First-principles data

Ta2Mo3 [R-3m], (0001) surface, 4.6 Å film by AM05 → density of states within about 0.2 eV of the Fermi level 1.252 states/eV per atom
Ni4Al [I4/m], (001) surface, 5.3 Å film by r²SCAN+rVV10 → density of states within about 0.2 eV of the Fermi level 1.485 states/eV per atom
monoclinic CaMg<sub>2</sub>Zn<sub>9</sub>(1 0 0) surface [#12], 4.2 Å film by BEEF-vdW (remark: doubtful) → density of states within about 0.2 eV of the Fermi level 0.512 states/eV per atom
tetragonal ZrPd<sub>4</sub>Zn<sub>5</sub> [#123] by HSE06 → density of states within about 0.2 eV of the Fermi level 0.316 states/eV per atom
Sc4Co2Cu [R-3m], (0001) surface, 14.1 Å film by PBEsol → density of states within about 0.2 eV of the Fermi level 0.778 states/eV per atom
BaFeRhP2 [I-4m2], (100) surface, 7.7 Å film by PBEsol → density of states within about 0.2 eV of the Fermi level 0.677 states/eV per atom, spin polarisation near the Fermi level -22.46 %, largest spin moment on one atom 1.361 μB
tetragonal UCu<sub>2</sub>Ge<sub>2</sub>(1 0 0) surface [#139], 6.0 Å film by BEEF-vdW → density of states within about 0.2 eV of the Fermi level 1.002 states/eV per atom, spin polarisation near the Fermi level 45.67 %, largest spin moment on one atom 2.814 μB
IrCu3 [R-3m], (11-20) surface, 5.2 Å film by r²SCAN+SOC (remark: doubtful) → density of states within about 0.2 eV of the Fermi level 0.719 states/eV per atom
rhombohedral Ti<sub>3</sub>CoS<sub>6</sub>(11-20) surface [#148], 11.5 Å film by MVS → density of states within about 0.2 eV of the Fermi level 0.516 states/eV per atom
TaVMoC2 [R3m], (11-20) surface, 9.1 Å film by N12 → density of states within about 0.2 eV of the Fermi level 0.693 states/eV per atom
Mg<sub>2</sub>LaZn<sub>2</sub>Sn<sub>2</sub>, (11-20) slab, about 9 Å thick (on the ordered crystal's own axes) by r2SCAN → density of states within about 0.2 eV of the Fermi level 0.371 states/eV per atom
Ir2CoNi [I-4m2], (100) surface, 3.6 Å film by PBEsol → density of states within about 0.2 eV of the Fermi level 1.584 states/eV per atom, spin polarisation near the Fermi level -30.32 %, largest spin moment on one atom 1.775 μB
B19 TiPt [Pmma] by PBEsol → density of states within about 0.2 eV of the Fermi level 0.978 states/eV per atom, mean Fermi velocity 3.498 10⁵ m/s
monoclinic Sr<sub>2</sub>AgGe<sub>2</sub>(0 1 0) surface [#12], 9.3 Å film by PBEsol → density of states within about 0.2 eV of the Fermi level 0.535 states/eV per atom
tetragonal MoRuAl(1 1 0) surface [#107], 4.2 Å film by BEEF-vdW → density of states within about 0.2 eV of the Fermi level 0.876 states/eV per atom
tetragonal YbNi<sub>2</sub>P<sub>2</sub>(1 0 0) surface [#139], 7.7 Å film by HSE06 → density of states within about 0.2 eV of the Fermi level 0.365 states/eV per atom